Computed values

rock-salt terbium nitride, (100) facet, top layer TbN, then TbN, from the bulk band edges by r²SCAN (remark: 4f levels left out) => electron affinity 3.06 eV
GdB12 (Fm-3m), (110) surface, ending in half a plane of GdB2 over 5 B by r²SCAN => surface energy 2.92 J/m2
ordered Cd₀.₂₅Zn₀.₇₅Te (P4̄3m, cubic), In dopant on a Cd site by HSE06 => transition level above valence band (+1/0) 2.02 eV, transition level below conduction band (+1/0) 0.02 eV
ordered Ba₀.₂₅Sr₀.₇₅TiO₃ (I4mm, tetragonal), vacant O site, Wyckoff 8c, x = 0.25, y = 0.25, z = 0.51 by DD-RSH-CAM (remark: further charges may be stable; By its imaginary polar vibration the perfect crystal would distort at 0 K, and these numbers are for the undistorted form) => emission width at 300 K (hole capture at charge +1) 0.73 eV
Ga7AlAs8 (F-43m), As on Al's site by HSE06 (remark: further charges may be stable) => emission width at 300 K (electron capture at charge +2) 0.23 eV
Mg₃[BPO₄(OH)₃]₂·6H₂O (P1̄, triclinic) by r2SCAN+rVV10 => layer electron affinity 0.96 eV, layer thickness between outermost nuclei 11.05 Å, layer spacing in the crystal 9.60 Å, shortest contact between layers 1.71 Å
CuSi₂P₃ (Cc, monoclinic), (010) facet, top layer CuSiP₂, then Si₂P₂, from the bulk band edges by HSE06 => electron affinity 4.22 eV
Sr2Ca(PO4)2 (R-3m), (01-15) surface, ending in O over 2 O by r²SCAN => outer atoms move out from slab middle (O) 0.14 Å